| Crystal | Functional | Hirshfeld partial charge on the Hf atom of the first product [e] | Distance between the two newly bonded H atoms in the second product [Å] | Mayer bond order of the new H-H bond in the second product |
|---|---|---|---|---|
| gas-phase reaction between Hf(CH3O)4 and atomic H yielding Hf(CH3O)3(HCHO) and H2 by abstraction | ωB97X-D3(BJ) | 0.89 | 0.76 | 1.00 |